First-principles data

With r2SCANh, we obtain for RbInSe (Cmcm) a calculated energy band gap of 0.56 eV.